DFT results

At the LDA (VWN) level, Zn$_3$Pt$_{12}$Cr (P4/mmm) ((001) biaxial strain, ε = -1%) shows a magnetization M of 0.12 μB per atom.

At the vdW-DF-cx level, Mn$_2$TaS$_6$ (C2/m) (antiferromagnetic order between adjacent (010) planes) shows a magnetization M of 0.00 μB per atom.

According to r2SCAN+rVV10, Ba2CuSi2O7 (P-421m) has a magnetization M of 0.08 μB per atom.

At the r2SCAN level, AgDyLa$_2$ (I4/mmm) shows a magnetization M of 1.23 μB per atom.